Computed values

Compound, Symmetry, Theory, Remark, Result
tetragonal SnIn2CdBr6, P4mm, r2SCAN+rVV10, -, atomic volume 35.6 Å³ per atom
AgAuZn5, Imma, r2SCAN meta-GGA, -, smallest zinc–zinc separation d_min 2.60 angstrom; closest Ag–Zn contact distance 2.61 angstrom; closest Au–Zn contact distance 2.63 angstrom
rhombohedral Ni7Sc3B2, R-3m, r2SCAN meta-GGA, -, "absorption cross section per particle volume (C_abs/V) for a small sphere immersed in water, 400 to 700 nm 17 μm²/μm³; absorption cross section per particle volume (C_abs/V) for a small sphere immersed in water, 700 to 1350 nm 4.8 μm²/μm³"
monoclinic Ce4N2Te2Se, C2/m, r2SCAN+rVV10, -, intraband plasma frequency 0.83 eV; root-mean-square Fermi velocity 0.84 ×10⁵ m/s; resistivity–mean free path product (ρλ) 94.0 ×10⁻¹⁶ Ω m²; min. plasma freq. 0.36 eV; max. plasma freq. 1.25 eV; figure of merit ρλ along the optimal transport axis 54.8 ×10⁻¹⁶ Ω m²
trigonal AlZnNaF6, P-31c, r2SCAN meta-GGA, -, m_n* parallel to the (001) plane 0.57 mₑ; electron effective mass along [001] 0.67 mₑ
monoclinic USb2O6, C2/m, r2SCAN+rVV10, -, bulk modulus B_0 49 GPa
monoclinic LuO2H, P21/m, HSE06 hybrid DFT, -, calculated min. direct gap 5.60 eV; calculated E_g^SOC 5.50 eV
hexagonal InLa3, P63/mmc, r2SCAN meta-GGA, -, La local moment 0.13 Bohr magnetons
monoclinic PuIn3Y2Te6, C2/m, HSE06 hybrid DFT, -, calculated VBM–CBM gap 0.56 eV
tetragonal InCu2BiSe4, I-42m, r2SCAN+rVV10, elastically unstable, C11 67.1 GPa; C12 55.3 GPa; C13 52.6 GPa; C33 70.4 GPa; C44 -12.5 GPa; C66 14.1 GPa
BaCaHg2F8, I-4m2, r2SCAN meta-GGA, -, m* of holes parallel to the (001) plane 5.7 mₑ; c-axis hole effective mass 8.4 mₑ
monoclinic C8H5MnO3, P21/c, HSE06 hybrid DFT, -, calculated min. direct gap 5.20 eV; calculated E_g^SOC 5.20 eV
antiperovskite InY3C, -, r2SCAN meta-GGA, -, interband ε_2 at 0.5 eV 23; interband ε_2 at 0.75 eV 18; interband ε_2 at 1 eV 15; interband ε_2 at 1.25 eV 14; interband ε_2 at 1.5 eV 15; interband ε_2 at 2 eV 16
SnGe2Se6, C2/c, r2SCAN+rVV10, -, C44 16.1 GPa; C55 16.5 GPa; C66 27.1 GPa; C15 9.6 GPa; C25 3.2 GPa; C35 -3.3 GPa
monoclinic ZnMgS2, Cm, r2SCAN meta-GGA, -, E_f -1.30 eV/atom
orthorhombic RhNb, Pmma, r2SCAN meta-GGA, -, average Nb Bader charge 1.09 e; average Rh Bader charge -1.09 e